Computed values

1. SrCaSi (space group Pnma): r2SCAN+SOC (remark: The undoped crystal's own electrons and holes change the coefficient by 10 μV/K or more up to 10¹⁸ per cm³ at 600 K and up to 10¹⁹ at 900 K, and the second set's often at heavier doping and lower temperature too. Those values, of which some even have their sign reversed, hang on the gap, and on giving electrons and holes the same relaxation time. r2SCAN usually makes a gap too narrow. HSE06 gives these bands a gap of 0.86 eV) undoped carriers of each sign (600 K) 8.4e+16 per cm³, undoped carriers of each sign (900 K) 1.8e+18 per cm³
2. chalcopyrite LiInTe2 (space group I-42d): r2SCAN+SOC undoped carriers of each sign (900 K) 1.6e+15 per cm³
3. ZnSiAsP (space group Cc): HSE06+SOC undoped carriers of each sign (900 K) 8.1e+14 per cm³
4. BaSr2Bi2 (space group P-3m1): r2SCAN+SOC (remark: The undoped crystal's own electrons and holes change the coefficient by 10 μV/K or more up to 10¹⁸ per cm³ at 900 K, and the second set's often at heavier doping and lower temperature too. Those values hang on the gap, and on giving electrons and holes the same relaxation time. r2SCAN usually makes a gap too narrow. HSE06 gives these bands a gap of 1.01 eV) undoped carriers of each sign (600 K) 4.3e+15 per cm³, undoped carriers of each sign (900 K) 3.3e+17 per cm³
5. NdRh3C (space group Pm-3m): r2SCAN+SOC (remark: The undoped crystal's own electrons and holes change the coefficient by 10 μV/K or more up to 10²¹ per cm³ at 300 K, up to 10²¹ at 600 K and up to 10²¹ at 900 K, and the second set's often at heavier doping and lower temperature too. Those values, of which some even have their sign reversed, hang on the overlap, and on giving electrons and holes the same relaxation time. r2SCAN can close a real gap. In the DFT code and without spin-orbit coupling, HSE06 gives these bands no gap) undoped carriers of each sign (300 K) 1.3e+21 per cm³, undoped carriers of each sign (600 K) 1.3e+21 per cm³, undoped carriers of each sign (900 K) 1.4e+21 per cm³
6. YAgOTe (space group P4/nmm): r2SCAN+SOC undoped carriers of each sign (900 K) 7.7e+15 per cm³
7. Ru3Al2Si3 (space group P-1): r2SCAN+SOC (remark: The undoped crystal's own electrons and holes change the coefficient by 10 μV/K or more up to 10¹⁸ per cm³ at 300 K, up to 10¹⁹ at 600 K and up to 10²⁰ at 900 K, and the second set's often at heavier doping and lower temperature too. Those values hang on the gap, and on giving electrons and holes the same relaxation time. HSE06 gives these bands a gap of 0.60 eV) undoped carriers of each sign (300 K) 2.2e+17 per cm³, undoped carriers of each sign (600 K) 6.6e+18 per cm³, undoped carriers of each sign (900 K) 3.5e+19 per cm³
8. Cd4Te2SeS (space group I-42m): r2SCAN+SOC (remark: The undoped crystal's own electrons and holes change the coefficient by 10 μV/K or more up to 10¹⁸ per cm³ at 900 K, and the second set's often at heavier doping and lower temperature too. Those values hang on the gap, and on giving electrons and holes the same relaxation time. r2SCAN usually makes a gap too narrow. HSE06 gives these bands a gap of 1.16 eV) undoped carriers of each sign (600 K) 5.5e+15 per cm³, undoped carriers of each sign (900 K) 1.5e+17 per cm³
9. Ba2Zn2P2O (space group C2/m): HSE06+SOC undoped carriers of each sign (900 K) 3e+15 per cm³
10. MoGe2 (space group Pnma): HSE06+SOC undoped carriers of each sign (300 K) 1.3e+20 per cm³, undoped carriers of each sign (600 K) 1.6e+20 per cm³, undoped carriers of each sign (900 K) 2.2e+20 per cm³
11. Ba3TiS5 (space group I4/mcm): r2SCAN+SOC undoped carriers of each sign (900 K) 8.7e+15 per cm³
12. Sn3TeS8 (space group R-3m): r2SCAN+SOC (remark: The undoped crystal's own electrons and holes change the coefficient by 10 μV/K or more up to 10¹⁹ per cm³ at 600 K and up to 10¹⁹ at 900 K, and the second set's often at heavier doping and lower temperature too. Those values, of which some even have their sign reversed, hang on the gap, and on giving electrons and holes the same relaxation time. r2SCAN usually makes a gap too narrow. HSE06 gives these bands a gap of 0.96 eV) undoped carriers of each sign (300 K) 1e+15 per cm³, undoped carriers of each sign (600 K) 6.2e+17 per cm³, undoped carriers of each sign (900 K) 6.5e+18 per cm³
13. HoMgIn (space group P-62m): r2SCAN+SOC (remark: The undoped crystal's own electrons and holes change the coefficient by 10 μV/K or more up to 10²⁰ per cm³ at 300 K, up to 10²¹ at 600 K and up to 10²¹ at 900 K, and the second set's often at heavier doping and lower temperature too. Those values, of which some even have their sign reversed, hang on the overlap, and on giving electrons and holes the same relaxation time. r2SCAN can close a real gap. In the DFT code and without spin-orbit coupling, HSE06 gives these bands no gap) undoped carriers of each sign (300 K) 3.6e+20 per cm³, undoped carriers of each sign (600 K) 4e+20 per cm³, undoped carriers of each sign (900 K) 4.9e+20 per cm³
14. TmBi2O4Br (space group P4/mmm): r2SCAN+SOC undoped carriers of each sign (900 K) 2.1e+15 per cm³
15. SrAu2P4 (space group Fddd): HSE06+SOC undoped carriers of each sign (300 K) 4.8e+15 per cm³, undoped carriers of each sign (600 K) 1.1e+18 per cm³, undoped carriers of each sign (900 K) 8.6e+18 per cm³
16. Ag2CdSiSe2S2 (space group C2): HSE06+SOC undoped carriers of each sign (900 K) 1.1e+15 per cm³
17. CaGaN (space group P4/nmm): HSE06+SOC undoped carriers of each sign (300 K) 3.2e+21 per cm³, undoped carriers of each sign (600 K) 3.2e+21 per cm³, undoped carriers of each sign (900 K) 3.2e+21 per cm³
18. Sr3CaTe4 (space group Cmmm): r2SCAN+SOC undoped carriers of each sign (900 K) 1e+15 per cm³
19. Bi3InSn2Se8 (space group C2/m): HSE06+SOC undoped carriers of each sign (300 K) 1.5e+18 per cm³, undoped carriers of each sign (600 K) 1.2e+19 per cm³, undoped carriers of each sign (900 K) 3e+19 per cm³
20. alpha-GeTe (space group R3m): HSE06+SOC undoped carriers of each sign (300 K) 1.2e+14 per cm³, undoped carriers of each sign (600 K) 1.3e+17 per cm³, undoped carriers of each sign (900 K) 1.9e+18 per cm³
21. CaGa2P2 (space group P63/mmc): r2SCAN+SOC (remark: The undoped crystal's own electrons and holes change the coefficient by 10 μV/K or more up to 10¹⁸ per cm³ at 600 K and up to 10¹⁹ at 900 K, and the second set's often at heavier doping and lower temperature too. Those values hang on the gap, and on giving electrons and holes the same relaxation time. r2SCAN usually makes a gap too narrow. HSE06 gives these bands a gap of 0.76 eV) undoped carriers of each sign (300 K) 1.8e+15 per cm³, undoped carriers of each sign (600 K) 4.3e+17 per cm³, undoped carriers of each sign (900 K) 3.6e+18 per cm³
22. CaZnAsF (space group P4/nmm): HSE06+SOC undoped carriers of each sign (900 K) 9.5e+14 per cm³
23. MoSb2O6 (space group P-1): r2SCAN+SOC undoped carriers of each sign (900 K) 7.8e+15 per cm³
24. chalcopyrite InGaP2 (space group I-42d): r2SCAN+SOC undoped carriers of each sign (900 K) 1.6e+15 per cm³